Calculated properties

revTPSS run on La5CoSn [P4/mmm], -3.6% biaxial strain in the (001) plane finished: elastic strain energy = 20.34 meV atom⁻¹, mean biaxial stress (tension positive) = -3.132 GPa
r²SCAN run on Mn4Ni5 [I4/mmm, No. 139], (001) plane strained biaxially by +3% (remark: not the ground state; doubtful) finished: elastic strain energy = 11.00 meV atom⁻¹, mean biaxial stress (tension positive) = 4.443 GPa
GGA-PBEsol run on CuAuBi2Te6 [Cm, No. 8], ε = +2.4% along [001], all other strain components zero finished: elastic strain energy = 4.065 meV atom⁻¹, uniaxial stress (tension positive) = 1.647 GPa
HSE run on Ca2Ti2SnO8 [C2/m, No. 12], ε = +3% along [001], all other strain components zero (remark: doubtful: two programs disagree under PBEsol) finished: elastic strain energy = 9.435 meV atom⁻¹